DFT-HSE06 predicts that Ca2 Cu1 Ga1 Rh1 in Imm2 (at 2 GPa) has a frequency of the lowest Γ-point optical mode (negative values denote imaginary frequencies) of 105.9 1/cm.

WC predicts that cubic double perovskite Sr2MnTeO6 (remark: not the ground state) has a largest atomic spin magnetic moment of 4.265 μB.

DFT-r2SCAN gives ordered In1.5Al0.5O3 in P-6m2 an atomic volume of 12.3 Å^3/atom.

HLE16 predicts that LiTiRhPb in F-43m (at 5 GPa) (remark: doubtful) has a mean high-frequency relative permittivity of 27.95 and a direction-averaged n(0) of 5.287.

PBEsol+D3(BJ) predicts that RbBaHgAs in F-43m has an atomic volume of 30.4 Å^3/atom.

DFT-r2SCAN gives C1 Ge3 Pb2 in Imm2 a heat of formation of 0.52 eV/atom.

rSCAN gives TaNbRu3Co3 in P4mm a theoretical bandgap energy of 0.00 eV.

DFT-PBEsol predicts that Si1 Ta2 in I4/mcm has a DOS within ~0.2 eV of EF of 0.559 states/eV per atom, a G_VRH of 115.9 GPa, a polycrystalline Young's modulus (Hill) of 297.5 GPa, a C11 of 355.0 GPa, a C12 of 179.4 GPa and a C13 of 158.8 GPa.